DFT results

crystal	space group	theory	formation energy [eV/atom]
BrLuO	No. 59	r²SCAN+rVV10	-3.1